InPdMg$_5$ in P4/mmm, no. 123 / HISS / density of states within about 0.2 eV of the Fermi level: 0.282 states/eV per atom / shear modulus (Hill average): 31.15 GPa / Young's modulus (Hill average): 77.53 GPa / elastic constant C11: 93.56 GPa / elastic constant C12: 22.13 GPa / elastic constant C13: 37.14 GPa
Ru$_2$TaSi in P4/mmm, no. 123, in the unit cell of WRu$_2$Si / BEEF-vdW / density of states within about 0.2 eV of the Fermi level: 0.744 states/eV per atom / mean Fermi velocity: 4.704 10⁵ m/s